Simulation summary

We ran r²SCAN on melt-quenched amorphous Si27.7Zr5.7O66.7 (remark: a learned potential made the glass) and found that its static dielectric constant ε0 is 5.142. When amorphous Si53N47 at 2.828 g/cm³ is calculated with r²SCAN (remark: a learned potential made the glass), the static dielectric constant ε0 is 10.726. We ran r²SCAN on melt-quenched amorphous Ta22.6Nb3.5Hf2.9O71 (remark: a learned potential made the glass) and found that its static dielectric constant ε0 is 17.625. When melt-quenched amorphous germanium-selenium-sulfur (11 at.% Ge, 81 at.% Se and 8 at.% S) is calculated with r²SCAN (remark: a learned potential made the glass), the static dielectric constant ε0 is 7.357. When melt-quenched amorphous antimony-selenium (44 at.% Sb and 56 at.% Se) is calculated with r²SCAN (remark: a learned potential made the glass), the static dielectric constant ε0 is 27.074. When amorphous Hf91Sc9 oxynitride with 29% N is calculated with r²SCAN (remark: a learned potential made the glass), the static dielectric constant ε0 is 22.069. We ran r²SCAN on amorphous Al63Ta37 oxide (remark: a learned potential made the glass) and found that its static dielectric constant ε0 is 10.361. When melt-quenched amorphous Zn26.1Sn16O58 is calculated with r²SCAN (remark: a learned potential made the glass), the static dielectric constant ε0 is 14.808. When melt-quenched amorphous Al13.3Nb3.8Te17.8O65.1 is calculated with r²SCAN (remark: a learned potential made the glass), the static dielectric constant ε0 is 14.793. We ran r²SCAN on amorphous Si88Ti12 oxide (remark: a learned potential made the glass) and found that its static dielectric constant ε0 is 4.485. We ran r²SCAN on melt-quenched amorphous Zr24.9Hf4.8Al2.4Ba2.4O65.5 (remark: a learned potential made the glass) and found that its static dielectric constant ε0 is 21.729. We ran r²SCAN on melt-quenched amorphous Zr13.7Si9.9Ta8.3O68.1 (remark: a learned potential made the glass) and found that its static dielectric constant ε0 is 13.708. When amorphous Si79Sr21 oxide is calculated with r²SCAN (remark: a learned potential made the glass), the static dielectric constant ε0 is 5.658. When amorphous CaMgSi2O6 is calculated with r²SCAN (remark: a learned potential made the glass), the static relative permittivity is 7.65 and the high-frequency relative permittivity is 2.61. When melt-quenched amorphous In22Sn10.2Ga5.7O62 is calculated with r²SCAN (remark: a learned potential made the glass), the static dielectric constant ε0 is 15.805. We ran r²SCAN on melt-quenched amorphous Si27.5Al8.7O55.5N8.3 (remark: a learned potential made the glass) and found that its static dielectric constant ε0 is 4.979. When melt-quenched amorphous In28.5Si7.7Ga2.3O61.5 is calculated with r²SCAN (remark: a learned potential made the glass), the static dielectric constant ε0 is 14.111. When amorphous Sn65Hf21Ge14 oxide is calculated with r²SCAN (remark: a learned potential made the glass), the static dielectric constant ε0 is 14.828. We ran r²SCAN on amorphous Ta61Ti26Al13 oxide (remark: a learned potential made the glass) and found that its static dielectric constant ε0 is 17.949. We ran r²SCAN on melt-quenched amorphous silicon-sulfur (42 at.% Si and 58 at.% S) (remark: a learned potential made the glass) and found that its static dielectric constant ε0 is 5.601. We ran r²SCAN on melt-quenched amorphous Ti29.9Ta3O67.2 (remark: a learned potential made the glass) and found that its static dielectric constant ε0 is 32.706. We ran r²SCAN on melt-quenched amorphous Sn14.5Al11.5Ga11.1O62.9 (remark: a learned potential made the glass) and found that its static dielectric constant ε0 is 11.256. We ran r²SCAN on melt-quenched amorphous Zr29Hf4.3O66.7 (remark: a learned potential made the glass) and found that its static dielectric constant ε0 is 26.219. We ran r²SCAN on melt-quenched amorphous germanium-arsenic-selenium (44 at.% Ge, 21 at.% As and 35 at.% Se) (remark: a learned potential made the glass) and found that its static dielectric constant ε0 is 17.963. When amorphous Ge13Se57S30 is calculated with r²SCAN (remark: a learned potential made the glass), the static dielectric constant ε0 is 7.567. When melt-quenched amorphous Hf18.5Nb8.4Mg4Al2.7O66.3 is calculated with r²SCAN (remark: a learned potential made the glass), the static dielectric constant ε0 is 18.922. We ran r²SCAN on melt-quenched amorphous Sn19.4Zn13.2Al6.2O61.2 (remark: a learned potential made the glass) and found that its static dielectric constant ε0 is 14.018. We ran r²SCAN on 34.6Al2O3-22.8Nb2O5-42.5HfO2 glass (mol%) (remark: a learned potential made the glass) and found that its static dielectric constant ε0 is 15.445. We ran r²SCAN on amorphous Ta74Si26 oxide (remark: a learned potential made the glass) and found that its static dielectric constant ε0 is 11.828. We ran r²SCAN on melt-quenched amorphous Al27.6Zr6Nb3.7O62.7 (remark: a learned potential made the glass) and found that its static dielectric constant ε0 is 12.126. When melt-quenched amorphous Si24.4B7.9Mg3.6O64.2 is calculated with r²SCAN (remark: a learned potential made the glass), the static dielectric constant ε0 is 4.340. When melt-quenched amorphous Hf26.1Y6.2Si2.1O65.6 is calculated with r²SCAN (remark: a learned potential made the glass), the static dielectric constant ε0 is 18.061.